We ran r2SCAN+rVV10 on the removal of one surface atom as HfF4(g) on amorphous HfO₂, initial OH coverage 6.7 nm⁻², adsorbed HF amount 3.3 nm⁻² (A = 1.20 nm² per surface cell) (remark: not checked against measurements; a rebuilt layer, which a real surface needn't reach; an upper bound; one patch of a glass that a learned potential made) and found that its removal energy at the easiest site found, with any ligands taken from the surface is 5.24 eV.
When the removal of one surface atom as SiCl4(g) on Si(111):H (one H per top Si atom) after 5.2 nm⁻² of the H is displaced by Cl (A = 1.15 nm² per surface cell) is calculated with rev-vdW-DF2//r2SCAN+rVV10 (remark: not checked against measurements; an upper bound), the removal energy at the easiest site found, with any ligands taken from the surface is 6.37 eV.
When the removal of one surface atom as SnF4(g) on SnO₂(110) (rutile, fluorinated, initial terminal F: 4.7 nm⁻², initial bridging F: 4.7 nm⁻², HF adsorbed: 3.1 nm⁻²) (A = 1.29 nm² per surface cell) is calculated with HSE06//r2SCAN+rVV10 (remark: not checked against measurements; a rebuilt layer, which a real surface needn't reach; an upper bound; sensitive to the slab's thickness), the removal energy at the easiest site found, with any ligands taken from the surface is 1.00 eV.
We ran HSE06//r2SCAN+rVV10 on the removal of one surface atom as ZnF2(g) on initially pristine wurtzite ZnO(101̄0) with HF adsorbed at 3.0 nm⁻² (A = 1.34 nm² per surface cell) (remark: not checked against measurements; an upper bound) and found that its removal energy at the easiest site found, with any ligands taken from the surface is 3.11 eV.
We ran rev-vdW-DF2//r2SCAN+rVV10 on the removal of one surface atom as SiBr(g) on (100)-(2×1) Si₀.₅Ge₀.₅ with a single H on each dimer atom, after trading 0.8 H per nm² for Br (A = 1.23 nm² per surface cell) (remark: not checked against measurements; an upper bound; one random arrangement of the alloy) and found that its removal energy at the easiest site found, with any ligands taken from the surface is 5.66 eV.
When the removal of one surface atom as H2O(g) on rearranged form of amorphous Ta2O5 with OH, after adsorbing 4.7 HF per nm² (1.27 nm² cell) is calculated with RPBE//r2SCAN+rVV10 (remark: not checked against measurements; a rebuilt layer, which a real surface needn't reach; an upper bound; one patch of a glass that a learned potential made), the removal energy at the easiest site found, with any ligands taken from the surface is 0.52 eV.
When the removal of one surface atom as AlF3(g) on rearranged configuration of F-bearing a-Al₂O₃ after F-for-O substitution (2.7 O nm⁻², 2 F per O) (A = 1.11 nm² per surface cell) is calculated with rev-vdW-DF2//r2SCAN+rVV10 (remark: not checked against measurements; an upper bound; one patch of a glass that a learned potential made), the removal energy at the easiest site found, with any ligands taken from the surface is 2.49 eV.
We ran rev-vdW-DF2//r2SCAN+rVV10 on the removal of one surface atom as TiO2(g) on initially bare TiN(100), after adsorbing 2.8 O per nm² (0.71 nm² cell) (remark: not checked against measurements; a rebuilt layer, which a real surface needn't reach; an upper bound) and found that its removal energy at the easiest site found, with any ligands taken from the surface is 6.16 eV.
We ran RPBE//r2SCAN+rVV10 on the removal of one surface atom as RuO4(g) on O-covered Ru(101̄0) at a coverage of 26.2 O atoms/nm², starting from the clean surface (A = 0.92 nm² per surface cell) (remark: not checked against measurements; a rebuilt layer, which a real surface needn't reach; an upper bound; its electronic state is in doubt; r2SCAN+rVV10's magnetism here may be an artefact) and found that its removal energy at the easiest site found, with any ligands taken from the surface is 3.04 eV.
When the removal of one surface atom as AlI(g) on initially bare Al(111), after adsorbing 1.2 I per nm² (0.83 nm² cell) is calculated with r2SCAN+rVV10 (remark: not checked against measurements; an upper bound), the removal energy at the easiest site found, with any ligands taken from the surface is 2.93 eV.
We ran HSE06//r2SCAN+rVV10 on the removal of one surface atom as H2O(g) on (111)-oriented bixbyite Y₂O₃ hydroxylated to 3.1 bridging OH per nm² and then covered with 1.0 adsorbed HF per nm² (A = 1.94 nm² per surface cell) (remark: not checked against measurements; an upper bound) and found that its removal energy at the easiest site found, with any ligands taken from the surface is 1.32 eV.
We ran rev-vdW-DF2//r2SCAN+rVV10 on the removal of one surface atom as CuBr(g) on Br-covered Cu(111) at a coverage of 18.2 Br atoms/nm², starting from the clean surface (A = 0.66 nm² per surface cell) (remark: not checked against measurements; a rebuilt layer, which a real surface needn't reach; an upper bound) and found that its removal energy at the easiest site found, with any ligands taken from the surface is 1.97 eV.
When the removal of one surface atom as AlCl3(g) on HCl-adsorbed AlN(101̄0) (surface density 3.2 HCl nm⁻², no preadsorbed species) (A = 0.93 nm² per surface cell) is calculated with r2SCAN+rVV10 (remark: not checked against measurements; an upper bound), the removal energy at the easiest site found, with any ligands taken from the surface is 7.64 eV.
We ran r2SCAN+rVV10 on the removal of one surface atom as ZnBr2(g) on a-InGaZnO₄ with surface OH (rearranged structure) after OH → Br exchange at 5.2 sites/nm² (A = 1.16 nm² per surface cell) (remark: not checked against measurements; a rebuilt layer, which a real surface needn't reach; an upper bound; one patch of a glass that a learned potential made) and found that its removal energy at the easiest site found, with any ligands taken from the surface is 3.50 eV.
When the removal of one surface atom as H2O(g) on HF-adsorbed MgO(100) (surface density 11.4 HF nm⁻², no preadsorbed species) (A = 1.41 nm² per surface cell) is calculated with RPBE//r2SCAN+rVV10 (remark: not checked against measurements; a rebuilt layer, which a real surface needn't reach; an upper bound), the removal energy at the easiest site found, with any ligands taken from the surface is 3.16 eV.
When the removal of one surface atom as H2O(g) on F-capped α-cristobalite SiO₂ (101) facet (4.9 F per nm² before adsorption) loaded with 3.7 adsorbed HF per nm² (A = 1.63 nm² per surface cell) is calculated with HSE06//r2SCAN+rVV10 (remark: not checked against measurements; a rebuilt layer, which a real surface needn't reach; an upper bound), the removal energy at the easiest site found, with any ligands taken from the surface is 0.07 eV.